At the r2SCAN level, CoNi3Zn [P21/m] shows a states at the Fermi level of 0.91 per eV per atom.

At the r2SCAN level, Ni6GaGe [#225] shows a states at the Fermi level of 0.63 per eV per atom.